According to r2SCAN+D3(BJ), oxygen-site phosphorus (P_O) in AgNCO (space group P2_1/m, no. 11) (site fraction 1/8) has a substitution energy of 1.52 eV. At the DFT-r2SCAN level, tin-site antimony (Sb_Sn) in ordered Fe3Sn0.5Si0.5 (space group P4/mmm, no. 123) (site fraction 1/4) (remark: doubtful: it includes the strain energy of another functional's geometry) shows a substitution energy of 0.07 eV. According to PET-OMat-S (machine-learned potential), copper-site cadmium (Cd_Cu) in PtCu3 (space group Pm-3m, no. 221) (site fraction 1/24) has a substitution energy of 0.12 eV. At the DFT (LDA) level, Bi substituting for Al in beta1-Cu3Al (space group Fm-3m) (1 in 8) (remark: doubtful: it includes the strain energy of another functional's geometry) shows a substitution energy of 2.43 eV. According to PET-OMAD-S (machine-learned potential), bismuth-site titanium (Ti_Bi) (site 2 of 2) in monoclinic barium bismuthate (space group C2/m, no. 12) (site fraction 1/6) has a substitution energy of -5.94 eV. According to DFT-PBEsol, vanadium-site bismuth (Bi_V) in Zr3VN4 (space group R-3m, no. 166) (site fraction 1/4) has a substitution energy of 6.39 eV. At the DFT-PBEsol level, silicon-site arsenic (As_Si) (next to 1 Mo, 5 Si and 4 W) in HfW2MoSi8 (space group Fmmm, no. 69) (site fraction 1/16) shows a substitution energy of 0.66 eV. According to DFT-r2SCAN, nitrogen-site oxygen (O_N) (site 5 of 5) in ordered In0.8Ga0.2N (space group R3m, no. 160) (site fraction 1/15) has a substitution energy of -2.30 eV.